Simulation summary

Within r2SCAN+rVV10, AgMn2Se3 (Cmc21, No. 36) is found to have a net magnetization of 1.50 μB/atom. Within r2SCAN+rVV10, Ta3C2Te2 (P-3m1) is found to have a net magnetization of 0.00 μB/atom. KCuHfTe3 (Cmcm) was studied in r2SCAN+rVV10, where its net magnetization equals 0.00 μB/atom. Within DFT-PBE, Ag2BaSiTe4 (I-42m, No. 121) is found to have a net magnetization of 0.00 μB/atom. Within DFT-PBE, V5B4S4 (P2/m, No. 10) is found to have a net magnetization of 0.00 μB/atom. KAu (Pm-3m, No. 221) was studied in rev-vdW-DF2, where its net magnetization equals 0.00 μB/atom. CoO2 (P-62c, No. 190) was studied in r2SCAN+U, where its net magnetization equals 0.00 μB/atom. Within DFT-r2SCAN, Rb2MgHgF6 (R-3m, No. 166) is found to have a net magnetization of 0.00 μB/atom. Within r2SCAN+D4, RhTeI (P21/m, No. 11) is found to have a net magnetization of 0.00 μB/atom. Within r2SCAN+U+rVV10, BaSrMnGaO5 (Cm) is found to have a net magnetization of 0.00 μB/atom. Li3Sr5Ag (I4mm, No. 107) was studied in DFT-PBE, where its net magnetization equals 0.00 μB/atom. Within DFT-r2SCAN, YFeN2 (I-42d, No. 122) is found to have a net magnetization of 0.00 μB/atom. UGeTe (I4/mmm, No. 139) was studied in DFT-r2SCAN, where its net magnetization equals 0.00 μB/atom. Mg6Al2B6O5 (R-3m, No. 166) was studied in DFT-PBE, where its net magnetization equals 0.00 μB/atom. Within r2SCAN+rVV10, Ag2SnSe3 (Cc, No. 9) is found to have a net magnetization of 0.00 μB/atom. Within DFT-PBE, TaPd2 (Immm, No. 71) is found to have a net magnetization of 0.00 μB/atom. Within DFT-PBE, SrWO4 (I-42m, No. 121) is found to have a net magnetization of 0.00 μB/atom. Within DFT-r2SCAN, TiMn6Ge6 (Immm) is found to have a net magnetization of 1.04 μB/atom. Eu9O8Cl2 (R-3m, No. 166) was studied in DFT-PBE, where its net magnetization equals 3.30 μB/atom. Within DFT-r2SCAN, MgPt2Bi2 (I4/mmm, No. 139) is found to have a net magnetization of 0.00 μB/atom. Within r2SCAN+rVV10, NiSeS (Pc, No. 7) is found to have a net magnetization of 0.00 μB/atom. Within DFT-r2SCAN, Pb2CrTaO6 (Fm-3m, No. 225) is found to have a net magnetization of 0.00 μB/atom. Mg2ZnAs2 (Cmc21, No. 36) was studied in DFT-PBE, where its net magnetization equals 0.00 μB/atom. In2TiBr6 (R-3, No. 148) was studied in r2SCAN+rVV10, where its net magnetization equals 0.00 μB/atom. Within DFT-r2SCAN, KCrFeP2 (P4/nmm, No. 129) is found to have a net magnetization of 0.00 μB/atom. CuNi2(PO4)2 (P-1) was studied in r2SCAN+U, where its net magnetization equals 0.00 μB/atom. Within r2SCAN+rVV10, GdBrCl (R3m, No. 160) is found to have a net magnetization of 2.67 μB/atom. MgPo (P42/mnm, No. 136) was studied in HSEsol, where its net magnetization equals 0.00 μB/atom. Within DFT-r2SCAN, CeZn6Al3 (P6/mmm, No. 191) is found to have a net magnetization of 0.00 μB/atom. Within DFT-PBE, La4O4SeS (P2/m) is found to have a net magnetization of 0.00 μB/atom. M'-LuTaO4 was studied in r2SCAN+rVV10, where its net magnetization equals 0.00 μB/atom. Ni2SnSb3As2 (P-1, No. 2) was studied in DFT-r2SCAN, where its net magnetization equals 0.00 μB/atom.